DFT results

compound, symmetry, system, theory, work function [eV]
(110)-oriented ordered MnGa₀.₅Al₀.₅ surface, "Pmmm, #47", 6.5-Å-thick slab, PW91, 4.4
(110)-oriented Hf₆C₅ surface, "C2/m, #12", 14.1-Å-thick slab, DFT-r2SCAN, 2.9
(001)-oriented NiBi₂ surface, "C2/m, #12", 21.8-Å-thick slab, DFT-PBE, 4.0
(100)-oriented gamma′-Cu₃Al surface, -, 6.3-Å-thick slab, DFT (LDA), 5.0